When the (0 1 0) monoclinic Ba2Br2CN2 surface in C2/m (9.2 Å thick film) is calculated with HSEsol (remark: doubtful: it includes the strain energy of another functional's geometry), the surface energy γ is 0.33 J m-2.
When the (0 0 1) orthorhombic ordered Sn0.5Ge0.5O2 surface in Pmmm (9.8 Å thick film) is calculated with HISS (remark: doubtful: it includes the strain energy of another functional's geometry), the surface energy γ is 1.30 J m-2.
When the (1 0 0) orthorhombic Ni2SiSr surface in Pmmn (6.0 Å thick film) is calculated with DFT (LDA) (remark: doubtful: it includes the strain energy of another functional's geometry), the surface energy γ is 1.51 J m-2.
When the (1 0 0) surface of monoclinic copper(II) hexafluorozirconate (CuZrF6) in C2/m (8.6 Å thick film) is calculated with DFT-r2SCAN, the surface energy γ is 0.69 J m-2.
We ran PET-OMAD-S (machine-learned potential) on the (0 1 0) orthorhombic Ag2GeSSe2 surface in Cmc2_1 (10.7 Å thick film) and found that its surface energy γ is 0.22 J m-2.
We ran HISS+SOC on the (1 0 0) tetragonal AuMgZn2 surface in I4/mmm (8.1 Å thick film) (remark: doubtful: it includes the strain energy of another functional's geometry) and found that its surface energy γ is 1.09 J m-2.
When the (1 0 0) tetragonal BaPt4Si4 surface in I4/m (4.2 Å thick film) is calculated with DFT-r2SCAN, the surface energy γ is 1.18 J m-2.
We ran r2SCAN+SOC on the (101) surface of Tl2SeI4 in I4/mmm (11.7 Å film) (remark: doubtful: it includes the strain energy of another functional's geometry) and found that its surface energy γ is 0.07 J m-2.
When the (1 0 0) tetragonal AlCuGa surface in P4/nmm (16.3 Å thick film) is calculated with DFT-PBEsol, the surface energy γ is 1.27 J m-2.
When the (11-20) rhombohedral AcNaPo2 surface in R-3m (9.6 Å thick film) is calculated with PET-MAD-S 1.6 (machine-learned potential), the surface energy γ is 0.57 J m-2.
When the (1 0 1) beta-MoNi4 surface (6.0 Å thick film) is calculated with HISS+SOC (remark: doubtful: it includes the strain energy of another functional's geometry), the surface energy γ is 3.04 J m-2.
When the (0 1 0) monoclinic CdS3Zn2 surface in Cc (11.7 Å thick film) is calculated with DFT-PBEsol, the surface energy γ is 0.49 J m-2.